Calculated properties

Q: What does DFT (r2SCAN) give for KAlMo2O8 [P-3m1]?
A: The enthalpy of formation is -2.44 eV atom⁻¹.

Task: estimate the hybrid DFT (HSE06) result for C4HfScTi2 [No. 10] (remark: doubtful: it includes the strain energy of another functional's geometry).
Answer: enthalpy of formation -0.81 eV atom⁻¹

Task: estimate the r²SCAN+rVV10 result for ScTe2Tl [No. 160].
Answer: enthalpy of formation -1.07 eV atom⁻¹

Task: estimate the PET-OMat-S (machine-learned potential) result for Ge3Pb3Si2 [No. 25].
Answer: enthalpy of formation 0.28 eV atom⁻¹

Task: estimate the DFT (PBEsol) result for Ag4LaLu3O4 [No. 107].
Answer: enthalpy of formation -2.00 eV atom⁻¹

Task: estimate the hybrid DFT (HSE06) result for Ga5N4P [No. 160].
Answer: enthalpy of formation -0.35 eV atom⁻¹

Q: What does DFT (r2SCAN) give for HgPbSe2Te2Zn2 [No. 8]?
A: The enthalpy of formation is -0.46 eV atom⁻¹.

Q: What does DFT-LDA give for Pb3ZnS3Te [Pm] (remark: doubtful: it includes the strain energy of another functional's geometry)?
A: The enthalpy of formation is -0.40 eV atom⁻¹.

Q: What does DFT (r2SCAN) give for GeH2Rb [No. 5]?
A: The enthalpy of formation is -0.20 eV atom⁻¹.

Q: What does DFT-LDA give for ordered TaMoS3.5Se0.5 [No. 156] (remark: doubtful: it includes the strain energy of another functional's geometry)?
A: The enthalpy of formation is -1.09 eV atom⁻¹.

Task: estimate the DFT (PBEsol) result for C2SiTi [No. 31].
Answer: enthalpy of formation -0.10 eV atom⁻¹

Task: estimate the DFT (r2SCAN) result for Au8MnNiSc2 [No. 139].
Answer: enthalpy of formation -0.46 eV atom⁻¹

Q: What does DFT-LDA give for AuTiW [No. 164]?
A: The enthalpy of formation is -0.12 eV atom⁻¹.

Q: What does PET-MAD-S 1.6 (machine-learned potential) give for GaTaTiW [No. 216]?
A: The enthalpy of formation is -0.12 eV atom⁻¹.

Q: What does PET-OMAD-S (machine-learned potential) give for GaMg2PtSr [No. 107]?
A: The enthalpy of formation is -0.55 eV atom⁻¹.

Task: estimate the hybrid DFT (HSE06) result for AgAlZr [No. 107].
Answer: enthalpy of formation -0.29 eV atom⁻¹

Q: What does MACE-MPA-0 (machine-learned potential) give for AgZn4Zr [No. 216]?
A: The enthalpy of formation is -0.05 eV atom⁻¹.

Q: What does MS1 give for C2HfNb2 [No. 71]?
A: The enthalpy of formation is -0.67 eV atom⁻¹.

Task: estimate the DFT (PBEsol) result for AgO4VZn [No. 82].
Answer: enthalpy of formation -1.64 eV atom⁻¹

Q: What does hybrid DFT (HSE06) give for I5K2P [No. 107] (remark: doubtful: it includes the strain energy of another functional's geometry)?
A: The enthalpy of formation is -0.86 eV atom⁻¹.

Task: estimate the DFT (r2SCAN) result for Br6CsLi4Rb [No. 12].
Answer: enthalpy of formation -1.92 eV atom⁻¹

Task: estimate the optB88-vdW result for BrI2Lu [No. 11] (remark: doubtful: it includes the strain energy of another functional's geometry).
Answer: enthalpy of formation -1.81 eV atom⁻¹

Task: estimate the MS1 result for GeMgTa [No. 129].
Answer: enthalpy of formation -0.25 eV atom⁻¹

Q: What does r²SCAN+D3(BJ)-ATM give for GeLaO6Ta [No. 163]?
A: The enthalpy of formation is -2.94 eV atom⁻¹.

Task: estimate the DFT (r2SCAN) result for ordered Mg3In0.5Al0.5 [No. 38].
Answer: enthalpy of formation -0.01 eV atom⁻¹

Task: estimate the MACE-MPA-0 (machine-learned potential) result for ILa2Ni2 [No. 187].
Answer: enthalpy of formation -0.79 eV atom⁻¹

Task: estimate the r²SCAN+D3(BJ) result for ordered K1.5Na0.5HOCl [No. 6] (remark: doubtful: it includes the strain energy of another functional's geometry).
Answer: enthalpy of formation -1.78 eV atom⁻¹

Q: What does DFT (PBEsol) give for ordered Ca2In0.5Ga2.5Si [No. 44]?
A: The enthalpy of formation is -0.45 eV atom⁻¹.

Task: estimate the RPA@r²SCAN result for CrH2Ti2 [No. 139].
Answer: enthalpy of formation -0.20 eV atom⁻¹

Task: estimate the DFT (PBEsol) result for La4Pd3Pt3Sr2 [No. 139].
Answer: enthalpy of formation -0.81 eV atom⁻¹

Task: estimate the DFT (PBEsol) result for Cd2In2O5 [No. 160].
Answer: enthalpy of formation -1.32 eV atom⁻¹

Task: estimate the DFT (PBEsol) result for Ba2PBr [R-3m].
Answer: enthalpy of formation -1.64 eV atom⁻¹